Computed values

r2SCAN with HSE06 band edges predicts that Vac_{V} in orthorhombic VZn2N3 (space group #36) has a unpaired electrons (charge +3) of 0.00, a unpaired electrons (charge +1) of 0.00, a unpaired electrons (charge 0) of 1, a unpaired electrons (charge -1) of 0.00 and a unpaired electrons (charge -3) of 0.00.

r2SCAN+rVV10 with HSE06 band edges predicts that V_{K} in rhombohedral ZnK4As2 (space group #166) (Wyckoff site 6c, atomic coordinates 0, 0, 0.21) (remark: further charges may be stable) has a unpaired electrons (charge 0) of 1 and a unpaired electrons (charge -1) of 0.00.

r2SCAN+rVV10 with HSE06 band edges predicts that Al_{Te} in monoclinic tellurium dioxide (space group #15) (remark: further charges may be stable) has a unpaired electrons (charge 0) of 1 and a unpaired electrons (charge -1) of 0.00.

r2SCAN with HSE06 band edges predicts that V_{Sr} in trigonal CaSr2O3 (space group #164) has a unpaired electrons (charge -1) of 1 and a unpaired electrons (charge -2) of 0.00.

r2SCAN with HSE06 band edges predicts that Mn_{Sr} in trigonal Sr3P6O6N8 (space group #147) (crystallographic site 2d, x/a = 1/3, y/b = 2/3, z/c = 0.12) (remark: further charges may be stable) has a unpaired electrons (charge 0) of 5, a unpaired electrons (charge -2) of 5 and a unpaired electrons (charge -3) of 2.

r2SCAN with HSE06 band edges gives V_{Al} in rhombohedral TiAl2MgO6 (space group #146) (on the 3a site, fractional coordinates 0, 0, 0.71) (remark: further charges may be stable) a unpaired electrons (charge 0) of 1, a unpaired electrons (charge -1) of 0.00, a unpaired electrons (charge -2) of 1 and a unpaired electrons (charge -3) of 0.00.

r2SCAN with HSE06 band edges predicts that Be_{Si} in chalcopyrite BeSiAs2 (remark: further charges may be stable) has a unpaired electrons (charge 0) of 0.00, a unpaired electrons (charge -1) of 1 and a unpaired electrons (charge -2) of 0.00.

r2SCAN with HSE06 band edges predicts that Mg_{i} in orthorhombic magnesium metagermanate (space group #61) has a unpaired electrons (charge +2) of 0.00, a unpaired electrons (charge +1) of 1 and a unpaired electrons (charge 0) of 0.00.